First-principles data

With B2GP-PLYP-D3(BJ)//ωB97X-D3(BJ), we obtain for gaseous PtMe3(NH2) (name: amidotrimethylplatinum) (remark: not checked against measurements; an electronic state is unsure; lacks the spin-orbit correction) an E(neutral) − E(anion) at the anion's equilibrium geometry of 3.15 eV.